According to PBEsol at r²SCAN's lattice, B on Si's site next to interstitial O in zinc-blende SiGe in F-43m (an ordered alloy, charge -1, C1 but nearly Cs symmetry, local vibrational mode: the highest of 6, mainly a stretch of Si-O) (remark: the structure may be metastable in r2SCAN) has a harmonic wavenumber (64-site cell, one k-point) of 974 cm-1.

According to HSE06 ΔSCF on r²SCAN+rVV10 geometries, a C atom (in C4H10AlO2; bonded to 3 H and C; one of 2 alike) of the adsorbed product of the step O-AlMe(OiPr)* + H2O2 → O-Al(OMe)(OiPr)* + H2O (earlier: AlMe2(OiPr) monomer binds at O-H and loses Me as CH4) on hydroxylated α-Al2O3(0001), with 15.3 bridging OH per nm² (coverage 0.73 per nm²) (remark: not checked against measurements; the product may have lower forms) has a core-level C 1s binding-energy shift (relative to C bonded to 3 H and C in gaseous AlMe2(OiPr)) of -1.41 eV.